NH2NH adsorbed on Ru(0001) precovered with 1.3 chd per nm², 1.59 nm² cell, chd: 1,3-cyclohexadiene
functional: rev-vdW-DF2
remark: this method missed its lab check on clean surfaces; the search may have missed a lower arrangement of the layer; the clean surface's cell may differ in width
ΔE_ads relative to the clean surface (positive = weaker adsorption): 0.25 eV

Si(110) surface with all other sites capped by H, band of the Ge-H stretch of GeH bonded to Ge and two Si (one mode per cell) at the reacting site before the step Br* + H* → HBr(g) (at two bonded surface atoms (Ge-Br and Ge-H)), 1.3 nm² cell
functional: GGA-PBEsol
harmonic vibrational frequency: 2016 cm^-1

reaction NO* → N* + O* on Al/Cu-terminated θ-CuAl2(101)
functional: RPBE//rev-vdW-DF2
remark: not checked against measurements; the surface itself rearranges
reaction energy for separately adsorbed reactants and products: -2.84 eV

reaction Mo(CH2CHCH2)Cp(CO)2* + O* → Mo(cyclo[CCHCHCHCH])(CH2CHCH2)(CO)2* + OH* on Mo(321) precovered with 10.8 O per nm², 1.67 nm² cell
functional: optB88-vdW//rev-vdW-DF2
remark: the same calculation in rev-vdW-DF2 missed its lab check on clean surfaces' barriers; it binds differently on the clean surface; the clean surface's cell may differ in width
change in apparent activation energy relative to the clean surface, both measured from the gas phase: 3.72 eV

GaP, hydrogen interstitial defect next to a magnesium atom occupying a gallium lattice site, charge -1, spin 1/2, about Cs symmetry, nucleus: P with 1 H at 1.55 Å, 3 Ga at 2.34 to 2.49 Å and 1 Mg at 2.49 Å, 2.49 Å from the atom with the most spin
functional: PBEsol on HSE06 geometries
remark: this charge is never the stable one
local spin population from Voronoi analysis: 0.134 electrons

clean GaN(10-10) surface, F atom (bonded to Si; one of 2 alike) of intact adsorbed SiF4, coverage 1.01 per nm²
functional: PBEsol ΔSCF on r²SCAN+rVV10 geometries
remark: not checked against measurements; partly dissociated, with a bond stretched by over 18%
F 1s BE shift (reference: F attached to Si in SiF4 vapor): -3.08 eV

amorphous InGaO_x (In/Ga = 1/1), Ga atom (bonded to 4 O at 1.83 to 1.89 Å) (the lower in coupling of 2 such), defect-free, quenched sample 8
functional: r²SCAN with semicore states
remark: such values missed their lab check; a learned potential made the glass; the sign means little, as η is near 1
gallium-71 quadrupolar coupling C_Q: -17.8 MHz

gaseous AlCl2(OtBu), name: (tert-butoxo)dichloroaluminium
functional: CCSD(T)//ωB97X-D3(BJ)
remark: not checked against measurements
vertical ionisation energy (VIE): 10.72 eV
adiabatic ionization energy: 9.82 eV
adiabatic electron affinity Eea: 0.91 eV
vertical detachment energy (VDE) of the anion: 2.32 eV

the aqueous cleavage of the Si-N bond of SiF3-NHSiF3 (a cluster model of silicon nitride) by HF, 3 further explicit waters, etchant at 1 mol/L, associative path
functional: ωB97M-V/SMD//B3LYP-D4
remark: this method missed its lab check
ΔGRC relative to isolated reactants (T = 25 °C): 19.1 kJ mol⁻¹
first transition-state Gibbs energy referenced to infinitely separated reactants (silicon–fluorine bond formation and 2 hydrogen transfers, 25 °C): 24.0 kJ mol⁻¹
Gibbs free energy of the first intermediate (adduct) relative to the separated reactants at 25 °C: -23.4 kJ mol⁻¹
Gibbs free energy of TS2 (Si–O bond formation) relative to the separated reactants at 25 °C: 5.8 kJ mol⁻¹
G_rel of intermediate 2 (adduct, 25 °C, reference: reactants at infinite separation): 3.5 kJ mol⁻¹
free energy of adduct intermediate IM3 with respect to the isolated reactants at 25 °C: -41.2 kJ mol⁻¹

bixbyite In2O3, nitrogen atom occupying an oxygen lattice site, charge +3, C1 symmetry
functional: r²SCAN
length of the defect's N-O bond: 1.271 Å
net integrated spin magnetization: 2 Bohr magnetons

a free-standing (101) film of 6 cation layers cut from tetragonal (P42/nmc) Hf0.5Zr0.5O2, indexed on a 3.6 × 3.6 × 5.2 Å cell, Hf and Zr in alternate planes, with 2 H2O taken up on each face per 45 Å² cell
functional: r²SCAN on r²SCAN+rVV10 geometries
remark: not checked against measurements; sensitive to the arrangement of H
absolute value of the vacuum-level discontinuity across the film: 0.30 eV

non-crystalline Ga2O3, Ga atom (bonded to 5 O; 3.37 Å from the defect) at interstitial H (charge -1; as a hydroxyl; nearest metals Ga at 2.4 Å, Ga at 2.5 Å, Ga at 2.8 Å, Ga at 3.0 Å and Ga at 3.0 Å)
functional: LAK on r²SCAN geometries
remark: such values missed their lab check; a learned potential made the glass; metals trap two of the electrons; includes a lasting rearrangement of the glass; the sign means little, as η is near 1
gallium-71 quadrupolar coupling C_Q: -19.4 MHz